Computed values

PBE gives Mg2SO (P4/mmm) an energy relative to the composition-weighted average of MgO and MgS in their Fm-3m forms of 353.8 meV atom⁻¹.
PBEsol gives Mg4SO3 (Pm-3m) (remark: doubtful: it includes the strain energy of another functional's geometry) an energy relative to the composition-weighted average of MgO and MgS in their Fm-3m forms of 332.5 meV atom⁻¹.